{"compound": "[Ni(C2H7NO)(H2O)4]²⁺ complex in water", "system": "octahedral, triplet, ligand bound by 1 alcohol OH and 1 amine N, protonated at coordinated alcohol O; ligand, in any protonation state: ethanolamine", "method": "ωB97M-V/SMD//B3LYP-D4 with no outer waters", "ligand amine N–Ni Wiberg bond order": 0.25, "Wiberg bond order from Ni to the ligand's alcohol OH": 0.16, "lowest Ni–O(H2O) WBI": 0.15, "largest Ni–water Wiberg bond order": 0.16}